Computed values

When an O atom (bonded to 3 In and 1 Zn; 2.80 Å from the defect) at an O vacancy holding one H (charge +1; as H on metal; the missing O was bonded to 1 In and 2 Zn; nearest metals In at 1.8 Å, Zn at 2.1 Å, Zn at 2.7 Å, In at 3.6 Å and In at 3.6 Å) in amorphous indium-zinc oxide (5:1 In:Zn) is calculated with r²SCAN (remark: not checked against measurements; a learned potential made the glass; without the cell's charged background, about 0.2 eV higher per unit of positive charge; with the core hole its sign may differ), the O 1s XPS binding energy shift (initial-state approximation) referenced to the mean of all O sites in the defect-free film is 0.47 eV and the ΔEB(O 1s, initial state) with respect to the same site in the defect-free cell is 0.46 eV.
When an O atom (neighbours Ga at 1.82 Å (which has 4 O), Zn at 1.89 Å (4 O), Zn at 1.90 Å (5 O)) in a-InGaZnO₄ at a low density of 5.53 g/cm³ (defect-free, melt-quenched sample 6) is calculated with r2SCAN ΔSCF (remark: not checked against measurements; a learned potential made the glass), the ΔEB(O 1s) with respect to the pristine-film O average is -0.31 eV.
When the gas-phase reaction Sn(tBu)Cl3 → SnHCl3 + Me2C=CH2 is calculated with PBE0-D3(BJ), the magnitude of the imaginary frequency at the transition state is 1008 1/cm, the C···H separation in the TS structure for the bond undergoing scission is 1.759 Å, the Sn···C separation in the TS structure for the bond undergoing scission is 2.289 Å and the interatomic distance between tin and hydrogen in the transition state, for the bond that forms is 1.862 Å.
We ran RPBE at r2SCAN's lattice on Zn on Ga's site next to interstitial H in wurtzite GaN (P63mc) (charge 0, C3v symmetry, local vibrational mode: the highest of 3, mainly a stretch of N-H) and found that its vibrational frequency in the harmonic approximation is 3474 1/cm.
We ran r2SCAN+rVV10 on the polar o-phase of ZrO₂ (Pca2_1) with Si substituting 6.25% of the cations and 1.56% of the O sites left vacant without charge compensation (mechanically free, single SQS configuration Zr₃₀Si₂O₆₃, uniform polarization flip, spacer layers turn polar and polar layers turn into spacers) (remark: not checked against measurements) and found that its activation barrier for ferroelectric switching is 31.8 meV per formula unit, its ΔE(reversed − initial), same dopant site occupancy is 25.6 meV per formula unit and its half the switched polarization along c is 41.7 μC cm⁻².
We ran DD-r2SCAN on As at the O position in monoclinic hafnium dioxide (P2₁/c) (on O bonded to 4 Hf at 2.20 Å on average, magnetization 1 μB per cell at charge +4 and 0 μB per cell at charge +3) (remark: it has rearranged away from the named sites; one charge is never the lowest (negative U); an unsure charge correction; such values missed their lab check) and found that its classical (Franck-Condon) emission energy for radiative electron capture at charge +4 is 3.69 eV and its vertical defect-to-conduction-band transition energy, initial charge +3 is 5.58 eV.
We ran PBEsol ΔSCF on r2SCAN geometries on Bi at the Sn position in cassiterite (stannic oxide) (charge +1, atom: Sn with 6 O at 2.05 to 2.09 Å, 3.2 Å from the defect) (remark: such values missed their lab check, which had only other elements) and found that its ΔBE(Sn 3d) vs. defect-free bulk is 0.39 eV.
We ran r2SCAN+rVV10 on wurtzite AlN co-doped with Zn (33.3% of cation sites) and Ta (16.7% of cation sites) (no applied stress, one SQS realization with cell contents Al₂₄Zn₁₆Ta₈N₄₈) (remark: this method missed its lab check) and found that its ε∞ perpendicular to c is 5.61 and its extraordinary component of the high-frequency dielectric tensor, E ∥ c is 6.07.
When an O atom (bonded to 2 Ti at 1.90 to 2.03 Å and 1 Zr at 2.11 Å; 1.8 Å into the amorphous ZrO2 from the electrode's outer plane) in a stack of amorphous ZrO₂ film with TiN(001) top and bottom electrodes and 5.2 × 10¹⁴ cm⁻² of extra oxygen is calculated with r2SCAN ΔSCF (remark: atoms' shifts narrowly missed their lab check; one small model of the interface; the oxide's binding energies are probably too high), the Fermi-level-referenced O 1s binding energy (calibrated with one measured line) is 529.53 eV.
We ran HSE on interstitial Mn in c-silicon (charge +1, spin 2, about C3v symmetry, nucleus: Si with 4 Si at 2.35 to 2.36 Å, 4.53 Å from the atom with the most spin, mean of 6 alike) and found that its net unpaired spin inside the atomic Voronoi polyhedron is 0.003 electrons, its net s-electron spin within the atom's projector augmented-wave sphere is 0.001 electrons and its p-orbital spin population in the atom's PAW sphere is 0.003 electrons.
We ran RPBE//rev-vdW-DF2 on the formation of cyclo[CCHCHCHCHCH]* and OH* from C₆H₆* and O* on the (211) surface of iridium and found that its ETS − EIS, with the reactants adsorbed separately as the initial state is 2.15 eV.
When C at the Al position in alpha-aluminium oxide (R3̄c) (charge +1, atom: O with 3 Al at 1.76 to 1.87 Å, 2.8 Å from the defect) is calculated with HSE06 ΔSCF on r2SCAN geometries (remark: such values missed their lab check), the ΔBE(O 1s) vs. defect-free bulk is -0.73 eV.